Calculated properties

With r2SCAN+rVV10 with PBEsol's Born charges and ε∞, we obtain for rutile TiO2 with 1 Sn for Ti in 8 formula units ((110) film at 0% biaxial strain, space group C2/m, the ideal rutile cell's axes a ≤ b, single domain at 0 K and fixed strain) (remark: this method missed its lab check; undoped rutile TiO2 comes out much too soft) an average static permittivity ⟨εs⟩ of 260, a static k value in the film thickness direction of 224, a static relative permittivity along the a axis of 282, an εb(0) of 282 and a c-axis static dielectric constant of 215.
With LDA, we obtain for tetragonal (P42/nmc) HfO2 with Ca on 6.25% of the cation sites and compensating vacancies on 3.12% of the O sites (clamped to the polar phase's (001) plane at 0% biaxial strain, in its own lowest orientation, one quasi-random Hf30Ca2O62 cell) (remark: the same calculation in r2SCAN+rVV10 missed its lab check; the tetragonal cell is distorted, and is tetragonal only on average) a one third of the trace of the static dielectric tensor at fixed strain of 25.8, an out-of-plane static permittivity at fixed strain, fourfold axis in plane of 27.0, a lowest principal clamped static permittivity ε^S of 22.8, an intermediate principal static dielectric constant at constant strain of 26.7 and an ε_max^S (static, largest principal value) of 28.0.
With LDA, we obtain for BaTiO3 in its perovskite form (pseudomorphic (110) layer, in-plane strain εxx = εyy = 0%, R3m, pseudocubic axes b ≥ a, one domain, constant-strain conditions at 0 K) (remark: the same calculation in r2SCAN+rVV10 missed its lab check; the cell is polar, so this may be a frozen ferroelectric's response) an average static permittivity ⟨εs⟩ of 85.9, a static k value in the film thickness direction of 68.4, a static relative permittivity along the a axis of 85.3, an εb(0) of 85.3 and a c-axis static dielectric constant of 87.1.
With r2SCAN+rVV10, we obtain for P21/c HfO2 (epitaxially strained to the (011) plane of the polar phase at -2% biaxial strain, in its own lowest-energy orientation) (remark: not checked against measurements) a one third of the trace of the static dielectric tensor at fixed strain of 19.4, a static permittivity normal to the film (at fixed strain, with its long axis at about 45° to the film's normal, its twofold axis in the film's plane and the normal within its acute angle) of 16.9, a mean electronic dielectric constant of 4.56, a lowest principal clamped static permittivity ε^S of 14.9, an intermediate principal static dielectric constant at constant strain of 19.7 and an ε_max^S (static, largest principal value) of 23.6.
Calculations on a (100) superlattice of rutile TiO2 and HfO2 (1 and 1 cation planes in turn, stress-free, space group Cmm2, the ideal rutile cell's axes, single domain at 0 K and fixed strain) with GGA-PBEsol (remark: the same calculation in r2SCAN+rVV10 missed its lab check; the cell is polar, so this may be a frozen ferroelectric's response; its symmetry isn't settled; undoped rutile TiO2 comes out much too soft) yield an average static permittivity ⟨εs⟩ of 34.8, an out-of-plane static dielectric constant of 37.9, a static relative permittivity along the a axis of 37.9, an εb(0) of 37.9 and a c-axis static dielectric constant of 28.7.
Calculations on polar orthorhombic (Pca21) HfO2 with Zr on 50% of the cation sites (stress-free, one quasi-random Hf16Zr16O64 cell) with LDA yield a one third of the trace of the static dielectric tensor at fixed strain of 22.7, a long-axis (a) static dielectric constant, strain-clamped of 20.1, a strain-clamped static dielectric constant εbb of 25.1 and a low-frequency dielectric constant along [001], the polar axis, at constant strain of 23.0.
With r²SCAN, we obtain for yttrium-doped tetragonal ZrO2 (space group P42/nmc) with Y on 6.25% of its cation sites and compensating vacancies on 1.56% of its O sites (film constrained in plane to the (001) net of the polar phase, biaxially strained by -1%, own lowest-energy orientation, alloy modeled by one Zr30Y2O63 SQS) (remark: the same calculation in r2SCAN+rVV10 missed its lab check) a one third of the trace of the static dielectric tensor at fixed strain of 43.3, an out-of-plane static permittivity at fixed strain, fourfold axis in plane of 57.7, a lowest principal clamped static permittivity ε^S of 20.2, an intermediate principal static dielectric constant at constant strain of 50.2 and an ε_max^S (static, largest principal value) of 59.5.
With r²SCAN, we obtain for Y-doped polar orthorhombic Hf0.5Zr0.5O2 (Pca2₁) with Y on 6.25% of cation sites and charge-compensating vacancies on 1.56% of O sites (relaxed lattice parameters and positions (zero stress), one Hf15Zr15Y2O63 SQS, no configurational averaging) a one third of the trace of the static dielectric tensor at fixed strain of 23.6, a long-axis (a) static dielectric constant, strain-clamped of 20.4, a strain-clamped static dielectric constant εbb of 25.0 and a low-frequency dielectric constant along [001], the polar axis, at constant strain of 25.4.
With HSE, we obtain for gadolinium-doped tetragonal Hf0.5Zr0.5O2 (space group P42/nmc) with Gd on 6.25% of its cation sites and compensating vacancies on 1.56% of its O sites (relaxed lattice parameters and positions (zero stress), one Hf15Zr15Gd2O63 SQS, no configurational averaging) (remark: the same calculation in r2SCAN+rVV10 missed its lab check; the tetragonal cell is distorted, and is tetragonal only on average; the cell is held, and may deform if free) a one third of the trace of the static dielectric tensor at fixed strain of 35.6, a lowest principal clamped static permittivity ε^S of 21.6, an intermediate principal static dielectric constant at constant strain of 40.0 and an ε_max^S (static, largest principal value) of 45.4.
With r²SCAN, we obtain for Sr-doped polar orthorhombic Hf0.5Zr0.5O2 (Pca2₁) with Sr on 3.12% of cation sites and charge-compensating vacancies on 1.56% of O sites ((111) thin film under -1% biaxial strain, one quasirandom Zr16Hf15SrO63 supercell) (remark: not checked against measurements) a one third of the trace of the static dielectric tensor at fixed strain of 23.2, an out-of-plane static relative permittivity of the film, strain-clamped of 24.3, a mean electronic dielectric constant of 4.82, a long-axis (a) static dielectric constant, strain-clamped of 20.2, a strain-clamped static dielectric constant εbb of 24.4 and a low-frequency dielectric constant along [001], the polar axis, at constant strain of 25.0.
Calculations on strontium-doped tetragonal HfO2 (space group P42/nmc) with Sr on 3.12% of its cation sites and compensating vacancies on 1.56% of its O sites (film constrained in plane to the (111) net of the polar phase, biaxially strained by +1%, own lowest-energy orientation, alloy modeled by one Hf31SrO63 SQS) with r²SCAN (remark: the same calculation in r2SCAN+rVV10 missed its lab check; the tetragonal cell is distorted, and is tetragonal only on average) yield a one third of the trace of the static dielectric tensor at fixed strain of 27.7, an out-of-plane static permittivity at fixed strain, fourfold axis about 55° from the film normal of 24.1, a lowest principal clamped static permittivity ε^S of 21.0, an intermediate principal static dielectric constant at constant strain of 26.1 and an ε_max^S (static, largest principal value) of 36.0.
With r2SCAN+rVV10, we obtain for tetragonal (P42/nmc) HfO2 with Si on 6.25% of the cation sites (clamped to the polar phase's (111) plane at +3% biaxial strain, in its own lowest orientation, one quasi-random Hf30Si2O64 cell) (remark: this method missed its lab check; the tetragonal cell is distorted, and is tetragonal only on average) a one third of the trace of the static dielectric tensor at fixed strain of 25.8, an out-of-plane static permittivity at fixed strain, fourfold axis about 55° from the film normal of 22.1, a lowest principal clamped static permittivity ε^S of 19.6, an intermediate principal static dielectric constant at constant strain of 24.9 and an ε_max^S (static, largest principal value) of 33.0.
With GGA-PBEsol, we obtain for monoclinic P21/c ZrO2 with 6.25% cation-site Er doping and 1.56% of O sites vacant for charge compensation (film constrained in plane to the (001) net of the polar phase, biaxially strained by +2%, own lowest-energy orientation, alloy modeled by one Zr30Er2O63 SQS) (remark: not checked against measurements) a one third of the trace of the static dielectric tensor at fixed strain of 20.0, a static permittivity normal to the film at fixed strain, with its long axis in the film's plane and its twofold axis in the film's plane of 22.4, a mean electronic dielectric constant of 5.18, a lowest principal clamped static permittivity ε^S of 17.3, an intermediate principal static dielectric constant at constant strain of 20.3 and an ε_max^S (static, largest principal value) of 22.5.
With r²SCAN, we obtain for monoclinic Hf0.5Zr0.5O2 of space group P21/c doped with Gd at a 3.12% cation-site fraction and F at a 1.56% anion-site fraction (relaxed lattice parameters and positions (zero stress), one Zr16Hf15GdO63F SQS, no configurational averaging) a one third of the trace of the static dielectric tensor at fixed strain of 18.8, a lowest principal clamped static permittivity ε^S of 15.5, an intermediate principal static dielectric constant at constant strain of 19.7 and an ε_max^S (static, largest principal value) of 21.2.
With r2SCAN+rVV10, we obtain for yttrium- and fluorine-doped tetragonal HfO2 (space group P42/nmc) with Y on 6.25% of the cation sites and F on 3.12% of the anion sites (relaxed lattice parameters and positions (zero stress), one Hf30Y2O62F2 SQS, no configurational averaging) (remark: this method missed its lab check; the tetragonal cell is distorted, and is tetragonal only on average; the cell is held, and may deform if free; the atoms moved further after the cell was relaxed, which leaves some stress) a one third of the trace of the static dielectric tensor at fixed strain of 37.1, a lowest principal clamped static permittivity ε^S of 19.3, an intermediate principal static dielectric constant at constant strain of 36.4 and an ε_max^S (static, largest principal value) of 55.5.
Calculations on monoclinic P21/c Hf0.5Zr0.5O2 with 9.38% cation-site Cd doping and 4.69% of O sites vacant for charge compensation (relaxed lattice parameters and positions (zero stress), one Zr15Hf14Cd3O61 SQS, no configurational averaging) with HSE yield a one third of the trace of the static dielectric tensor at fixed strain of 18.7, a lowest principal clamped static permittivity ε^S of 16.6, an intermediate principal static dielectric constant at constant strain of 19.0 and an ε_max^S (static, largest principal value) of 20.4.
Calculations on dual cation-doped m-ZrO2 (P21/c) with Y on 6.25% and Sc on 6.25% of cation sites and charge-compensating vacancies on 3.12% of O sites (relaxed lattice parameters and positions (zero stress), one Zr28Y2Sc2O62 SQS, no configurational averaging) with HSE yield a one third of the trace of the static dielectric tensor at fixed strain of 18.7, a lowest principal clamped static permittivity ε^S of 16.5, an intermediate principal static dielectric constant at constant strain of 19.2 and an ε_max^S (static, largest principal value) of 20.6.
Calculations on Co-doped polar orthorhombic Hf0.5Zr0.5O2 (Pca2₁) with Co on 9.38% of cation sites and charge-compensating vacancies on 4.69% of O sites (relaxed lattice parameters and positions (zero stress), one Zr15Hf14Co3O61 SQS, no configurational averaging) with r²SCAN yield a one third of the trace of the static dielectric tensor at fixed strain of 24.9, a long-axis (a) static dielectric constant, strain-clamped of 20.5, a strain-clamped static dielectric constant εbb of 25.3 and a low-frequency dielectric constant along [001], the polar axis, at constant strain of 28.9.
With HSE, we obtain for tetragonal (P42/nmc) Hf0.5Zr0.5O2 with La on 12.5% of the cation sites, Ce on 6.25% of the cation sites and compensating vacancies on 3.12% of the O sites (stress-free, one quasi-random Hf13Zr13La4Ce2O62 cell) (remark: the same calculation in r2SCAN+rVV10 missed its lab check; the tetragonal cell is distorted, and is tetragonal only on average) a one third of the trace of the static dielectric tensor at fixed strain of 30.4, a lowest principal clamped static permittivity ε^S of 24.9, an intermediate principal static dielectric constant at constant strain of 32.6 and an ε_max^S (static, largest principal value) of 33.7.
Calculations on anatase TiO2:Sc,Li (2 Sc replacing Ti, 2 interstitial Li, 8-formula-unit cell) (most stable ordering identified (P-1), optimized at zero stress, undistorted anatase axes labeled so that a ≤ b, single-domain state at 0 K and fixed strain) with r2SCAN+rVV10 with PBEsol's Born charges and ε∞ (remark: this method missed its lab check; functionals give different space groups) yield an average static permittivity ⟨εs⟩ of 68.6, a static relative permittivity along the a axis of 43.7, an εb(0) of 141 and a c-axis static dielectric constant of 21.5.
Calculations on tetragonal (P42/nmc) Hf0.5Zr0.5O2 with Ti on 3.12% of the cation sites (stress-free, one quasi-random Zr16Hf15TiO64 cell) with HSE (remark: the same calculation in r2SCAN+rVV10 missed its lab check; functionals disagree widely) yield a one third of the trace of the static dielectric tensor at fixed strain of 61.1, a lowest principal clamped static permittivity ε^S of 18.4, an intermediate principal static dielectric constant at constant strain of 79.3 and an ε_max^S (static, largest principal value) of 85.6.
With HSE, we obtain for Mg-doped polar orthorhombic HfO2 (Pca2₁) with Mg on 3.12% of cation sites and charge-compensating vacancies on 1.56% of O sites (relaxed lattice parameters and positions (zero stress), one Hf31MgO63 SQS, no configurational averaging) a one third of the trace of the static dielectric tensor at fixed strain of 20.6, a long-axis (a) static dielectric constant, strain-clamped of 18.2, a strain-clamped static dielectric constant εbb of 21.9 and a low-frequency dielectric constant along [001], the polar axis, at constant strain of 21.8.
Calculations on the 16-formula-unit anatase TiO2 cell containing 1 Al_Ti and 1 F_O (lowest arrangement found, stress-free, space group Pm, the ideal anatase cell's axes a ≤ b, single domain at 0 K and fixed strain) with r2SCAN+rVV10 with PBEsol's Born charges and ε∞ (remark: this method missed its lab check) yield an average static permittivity ⟨εs⟩ of 41.9, a static relative permittivity along the a axis of 49.8, an εb(0) of 50.9 and a c-axis static dielectric constant of 24.9.
Calculations on monoclinic P21/c HfO2 with 12.5% cation-site Sm doping and 3.12% of O sites vacant for charge compensation (relaxed lattice parameters and positions (zero stress), one Hf28Sm4O62 SQS, no configurational averaging) with HSE yield a one third of the trace of the static dielectric tensor at fixed strain of 17.3, a lowest principal clamped static permittivity ε^S of 15.1, an intermediate principal static dielectric constant at constant strain of 17.6 and an ε_max^S (static, largest principal value) of 19.2.
Calculations on monoclinic (P21/c) HfO2 with Zr on 50% of the cation sites, with the dopants filling adjacent cation planes in turn, normal to the polar phase's b axis (stress-free, Hf16Zr16O64 cell) with r²SCAN yield a one third of the trace of the static dielectric tensor at fixed strain of 18.8, a lowest principal clamped static permittivity ε^S of 15.5, an intermediate principal static dielectric constant at constant strain of 19.6 and an ε_max^S (static, largest principal value) of 21.4.
Calculations on a SrTiO3–CaZrO3 perovskite superlattice with (111) orientation (2 and 2 cation planes in turn, stress-free, space group R3, pseudocubic axes a ≤ b ≤ c, single domain at 0 K and fixed strain) with GGA-PBEsol (remark: the same calculation in r2SCAN+rVV10 missed its lab check; the cell is polar, so this may be a frozen ferroelectric's response; omits the quantum motion that keeps real SrTiO3 non-polar) yield an average static permittivity ⟨εs⟩ of 39.5, an out-of-plane static dielectric constant of 37.6, a static relative permittivity along the a axis of 39.3, an εb(0) of 39.5 and a c-axis static dielectric constant of 39.6.
With r²SCAN, we obtain for polar orthorhombic (Pca21) ZrO2 with Ca on 3.12% of the cation sites and compensating vacancies on 1.56% of the O sites ((111) film at -1% biaxial strain, one quasi-random Zr31CaO63 cell) (remark: not checked against measurements) a one third of the trace of the static dielectric tensor at fixed strain of 25.2, an out-of-plane static relative permittivity of the film, strain-clamped of 26.5, a mean electronic dielectric constant of 4.97, a long-axis (a) static dielectric constant, strain-clamped of 21.3, a strain-clamped static dielectric constant εbb of 26.3 and a low-frequency dielectric constant along [001], the polar axis, at constant strain of 28.1.
With r2SCAN+rVV10, we obtain for the tetragonal polymorph of Hf0.5Zr0.5O2 (P42/nmc) with carbon replacing 6.25% of the host cations (relaxed lattice parameters and positions (zero stress), one Hf15Zr15C2O64 SQS, no configurational averaging) (remark: this method missed its lab check; the tetragonal cell is distorted, and is tetragonal only on average) a one third of the trace of the static dielectric tensor at fixed strain of 28.3, a lowest principal clamped static permittivity ε^S of 22.3, an intermediate principal static dielectric constant at constant strain of 29.2 and an ε_max^S (static, largest principal value) of 33.4.
With LDA, we obtain for rutile TiO2 with 2 Dy for Ti and 1 O vacancy in 12 formula units (lowest arrangement found, stress-free, space group P1, the ideal rutile cell's axes a ≤ b, single domain at 0 K and fixed strain) (remark: the same calculation in r2SCAN+rVV10 missed its lab check; the rutile cell is partly reconstructed; the rutile cell can't hold a distortion that may lower it; a very soft mode makes the permittivity uncertain along one axis; functionals disagree over twofold along one direction; the cell is polar, so this may be a frozen ferroelectric's response; undoped rutile TiO2 comes out much too soft) an average static permittivity ⟨εs⟩ of 73.1, a static relative permittivity along the a axis of 34.3, an εb(0) of 32.6 and a c-axis static dielectric constant of 153.
With r²SCAN, we obtain for Al-doped polar orthorhombic HfO2 (Pca2₁) with Al on 12.5% of cation sites and charge-compensating vacancies on 3.12% of O sites ((001) thin film under -2% biaxial strain, one quasirandom Hf28Al4O62 supercell) (remark: not checked against measurements; a more distorted form of the stress-free polar phase is lower) a one third of the trace of the static dielectric tensor at fixed strain of 22.0, an out-of-plane static relative permittivity of the film, strain-clamped of 26.0, a mean electronic dielectric constant of 4.50, a long-axis (a) static dielectric constant, strain-clamped of 17.8, a strain-clamped static dielectric constant εbb of 22.2 and a low-frequency dielectric constant along [001], the polar axis, at constant strain of 26.0.
Calculations on monoclinic (P21/c) ZrO2 with Ge on 6.25% of the cation sites (clamped to the polar phase's (001) plane at -2% biaxial strain, in its own lowest orientation, one quasi-random Zr30Ge2O64 cell) with r2SCAN+rVV10 (remark: not checked against measurements) yield a one third of the trace of the static dielectric tensor at fixed strain of 19.1, a static κ normal to the film at fixed strain, long axis out-of-plane, 2-fold axis in-plane of 16.1, a mean electronic dielectric constant of 4.88, a lowest principal clamped static permittivity ε^S of 15.9, an intermediate principal static dielectric constant at constant strain of 20.4 and an ε_max^S (static, largest principal value) of 21.1.
With r2SCAN+rVV10, we obtain for tetragonal (P42/nmc) Hf0.5Zr0.5O2 with uncompensated vacancies on 1.56% of the O sites (clamped to the polar phase's (111) plane at +2% biaxial strain, in its own lowest orientation, one quasi-random Hf16Zr16O63 cell) (remark: this method missed its lab check; the tetragonal cell is distorted, and is tetragonal only on average) a one third of the trace of the static dielectric tensor at fixed strain of 39.4, an out-of-plane static permittivity at fixed strain, fourfold axis about 55° from the film normal of 30.1, a lowest principal clamped static permittivity ε^S of 17.6, an intermediate principal static dielectric constant at constant strain of 38.6 and an ε_max^S (static, largest principal value) of 62.0.